Calculated properties

Within PBEsol, the (100) surface of Rh3 Sn4 (space group C2/m, No. 12) (6.3 Å thick film) is found to have a surface energy σ of 1.69 J m-2.
The (110) surface of Sr4 Te5 Y1 (space group I4/m, No. 87) (14.5 Å thick film) was studied in PBEsol, where its density of states within about 0.2 eV of the Fermi energy equals 0.306 states/eV per atom.